DFT results

Calculations on an O atom (bonded to 2 In and 1 Zn; 3.66 Å from the defect) at interstitial H (charge +1; as a hydroxyl; nearest metals Zn at 2.4 Å, Zn at 2.4 Å, In at 2.6 Å, Ga at 2.7 Å and In at 2.9 Å) in non-crystalline In–Ga–Zn oxide with [In]:[Ga]:[Zn] = 5:1:6 with r2SCAN meta-GGA (remark: not checked against measurements; a learned potential made the glass; without the cell's charged background, about 0.2 eV higher per unit of positive charge; with the core hole its sign may differ) yield an initial-state O 1s core-level shift (CLS) from the mean O binding energy in the defect-free film of -0.04 eV and an O 1s binding energy shift without final-state effects, relative to the same atom in the absence of the defect of 0.03 eV.
With LAK on r²SCAN geometries, we obtain for a Zn atom (neighbours O at 1.94, 1.96, 2.00 and 2.09 Å; nearest metal Ga at 2.86 Å; 4.67 Å from the defect) at an O vacancy with one H 2.4 Å away (charge 0; as H on metal; the missing O was bonded to 1 Ga and 3 Zn; the metals nearest to the vacant site are Ga at 1.7 Å, Zn at 2.1 Å, Zn at 2.1 Å, Zn at 2.5 Å and Ga at 3.2 Å) in amorphous gallium zinc oxide with an atomic Ga:Zn ratio of 1:5 (remark: a learned potential made the glass; this form is never the stable one in HSE06) an atomic s spin population ρs in the PAW sphere of 0.001 electrons, a p contribution to the atom's net spin in its projector augmented-wave (PAW) sphere of 0.001 electrons and a nd↑ − nd↓ in the atom's PAW sphere of 0.001 electrons.